r2SCAN+rVV10 gives C7H5FeNO5 [P21/c] a per-atom electron population of the occupied N(2p) states of 3.3, a DOS-weighted average of E − E_VBM over occupied N 2p states of -6.29 eV, a per-atom electron population of the occupied H(1s) states of 0.5, a DOS-weighted average of E − E_VBM over occupied H 1s states of -8.33 eV, a per-atom electron population of the occupied Fe(3d) states of 6.1 and a DOS-weighted average of E − E_VBM over occupied Fe 3d states of -3.59 eV.
DFT (r2SCAN) predicts that rhombohedral Sr3BiO6 [R-3] has a per-atom electron population of the occupied Bi(6s) states of 0.9, a centroid of the occupied Bi 6s PDOS (EF = 0) of -7.77 eV, a per-atom electron population of the occupied Bi(6p) states of 1.1, a centroid of the occupied Bi 6p PDOS (EF = 0) of -3.18 eV, a per-atom electron population of the occupied O(2p) states of 5.1 and a centroid of the occupied O 2p PDOS (EF = 0) of -1.20 eV.
DFT (r2SCAN) predicts that orthorhombic Pr2SiO4Te [Pbcm] has a per-atom electron population of the occupied Te(5s) states of 1.7, a DOS-weighted average of E − E_VBM over occupied Te 5s states of -10.34 eV, a per-atom electron population of the occupied Te(5p) states of 4.6 and a DOS-weighted average of E − E_VBM over occupied Te 5p states of -1.62 eV.
DFT (r2SCAN) gives orthorhombic V5CP2 [Pbam] a per-atom electron population of the occupied V(3d) states of 4.1, a centroid of the occupied V 3d PDOS (EF = 0) of -2.39 eV, a per-atom electron population of the occupied C(2p) states of 3.3, a centroid of the occupied C 2p PDOS (EF = 0) of -4.50 eV, a per-atom electron population of the occupied P(3p) states of 3.7 and a centroid of the occupied P 3p PDOS (EF = 0) of -5.14 eV.
DFT (r2SCAN) predicts that rhombohedral TlIn2GaF6 [R-3] has a per-atom electron population of the occupied Tl(6s) states of 1.8, a DOS-weighted average of E − E_VBM over occupied Tl 6s states of -3.54 eV, a per-atom electron population of the occupied Tl(6p) states of 0.6, a DOS-weighted average of E − E_VBM over occupied Tl 6p states of -2.81 eV, a per-atom electron population of the occupied In(5s) states of 1.6 and a DOS-weighted average of E − E_VBM over occupied In 5s states of -1.60 eV.
DFT (r2SCAN) predicts that rhombohedral BaSr3Zn3 [R-3m] has a per-atom electron population of the occupied Ba(5p) states of 6.0, a centroid of the occupied Ba 5p PDOS (EF = 0) of -14.46 eV, a per-atom electron population of the occupied Zn(3d) states of 10 and a centroid of the occupied Zn 3d PDOS (EF = 0) of -7.43 eV.
DFT (r2SCAN) gives orthorhombic Fe5RhIr6 [Cmmm] a per-atom electron population of the occupied Fe(3d) states of 6.5, a centroid of the occupied Fe 3d PDOS (EF = 0) of -3.64 eV, a per-atom electron population of the occupied Rh(4d) states of 8.2, a centroid of the occupied Rh 4d PDOS (EF = 0) of -3.07 eV, a per-atom electron population of the occupied Ir(5d) states of 8.0 and a centroid of the occupied Ir 5d PDOS (EF = 0) of -3.31 eV.
DFT (r2SCAN) gives V2Si [Pnma] a per-atom electron population of the occupied V(3d) states of 4.0, a centroid of the occupied V 3d PDOS (EF = 0) of -2.00 eV, a per-atom electron population of the occupied Si(3p) states of 3.1 and a centroid of the occupied Si 3p PDOS (EF = 0) of -3.95 eV.
DFT (r2SCAN) gives monoclinic AcTc2O8Br [C2/m] a per-atom electron population of the occupied Ac(6d) states of 1.0, a DOS-weighted average of E − E_VBM over occupied Ac 6d states of -3.15 eV, a per-atom electron population of the occupied Ac(5f) states of 0.4, a DOS-weighted average of E − E_VBM over occupied Ac 5f states of -2.48 eV, a per-atom electron population of the occupied Tc(4d) states of 4.2 and a DOS-weighted average of E − E_VBM over occupied Tc 4d states of -5.29 eV.
DFT (r2SCAN) predicts that tetragonal EuOsIrSi2 [I-4m2] has a per-atom electron population of the occupied Eu(5d) states of 1.9, a centroid of the occupied Eu 5d PDOS (EF = 0) of -3.60 eV, a per-atom electron population of the occupied Eu(4f) states of 6.7, a centroid of the occupied Eu 4f PDOS (EF = 0) of -0.45 eV, a per-atom electron population of the occupied Os(5d) states of 7.2 and a centroid of the occupied Os 5d PDOS (EF = 0) of -2.72 eV.
r2SCAN+rVV10 gives C11H9AgCl4N2O2 [P21] a per-atom electron population of the occupied N(2p) states of 3.0, a DOS-weighted average of E − E_VBM over occupied N 2p states of -6.72 eV, a per-atom electron population of the occupied H(1s) states of 0.6, a DOS-weighted average of E − E_VBM over occupied H 1s states of -5.92 eV, a per-atom electron population of the occupied Cl(3p) states of 5.0 and a DOS-weighted average of E − E_VBM over occupied Cl 3p states of -4.54 eV.
DFT (r2SCAN) gives cubic Fr2TlLuF6 [Fm-3m] a per-atom electron population of the occupied Tl(6s) states of 1.9, a DOS-weighted average of E − E_VBM over occupied Tl 6s states of -2.08 eV, a per-atom electron population of the occupied Tl(6p) states of 0.5, a DOS-weighted average of E − E_VBM over occupied Tl 6p states of -3.92 eV, a per-atom electron population of the occupied Lu(5d) states of 1.1 and a DOS-weighted average of E − E_VBM over occupied Lu 5d states of -3.43 eV.